First-principles data

formula  space group  case  functional  longest distance from W to its first shell of neighbours [Å]  strain normal to the (001) plane [%]
WCrN2  Pmm2, #25  biaxially strained by -1.6% in the (001) plane  DFT-r2SCAN  2.120  1.015